First-principles data

When an H atom (neighbours Zn at 1.75 Å (which has 3 O), In at 2.13 Å (5 O); nearest O at 2.59 and 2.70 Å; H at 1.91 Å) at an O vacancy holding two H (charge +1; as two H on metals; the missing O was bonded to 3 In and 1 Zn; nearest metals Zn at 1.7 Å, In at 2.3 Å, In at 2.3 Å, In at 2.5 Å and Zn at 3.0 Å) in a-InGaZnO4 is calculated with HSE06 on r²SCAN geometries (remark: a learned potential made the glass; the structure isn't a minimum in HSE06; this form is never the stable one in HSE06), the ¹H a_iso is 551 MHz, the weakest principal hyperfine coupling to the hydrogen-1 nucleus is 549 MHz, the ¹H HFCC (intermediate-magnitude principal component) is 551 MHz and the strongest principal hyperfine coupling to the hydrogen-1 nucleus is 553 MHz.